Simulation summary

thermal ALD of Rh on the Rh(111) surface from alternating pulses of [RhCl(CO)<sub>2</sub>]2 and H<sub>2</sub>, doses: 10 Pa for 2 s then 100 Pa for 10 s, with 5 s purges by a mean-field microkinetic model on optB88-vdW//rev-vdW-DF2 (worse than guessing on published processes) (remark: this model missed its lab check; the model has no sink for the precursor's carbon, so any that stays limits growth; self-limited growth) => net Rh growth per cycle at 100 °C 0.59 atoms/nm², net Rh growth per cycle at 200 °C 4.5 atoms/nm²
RhSi growth on the Si-terminated (011) surface of MnP-type RhSi (lattice parameters b < a < c) by thermal ALD with [RhCl(PF₃)₂]2 first and SiH₄ second, doses: 10 Pa for 2 s then 100 Pa for 10 s, with 5 s purges by a mean-field microkinetic model on RPBE//rev-vdW-DF2 (worse than guessing on published processes) (remark: this model missed its lab check; growth from the precursor alone may be false; some by-products' volatility is assumed; saturation is unsure, as dense layers rebuild the surface; self-limited growth) => net Rh growth per cycle at 300 °C 0.75 atoms/nm², net Si growth per cycle at 300 °C 0.99 atoms/nm²